First-principles data

Crystal  Space group  Functional  Modulus of elasticity in shear [GPa]  Modulus of elasticity in tension [GPa]  Poisson's ratio (μ)  ρ [g/cm³]  Bulk modulus B [GPa]  Universal elastic anisotropy index
tetragonal Zr<sub>2</sub>Ni<sub>3</sub>PdIn<sub>2</sub>  P-4m2, No. 115  r2SCAN  50.1  135  0.35  8.98  153  0.55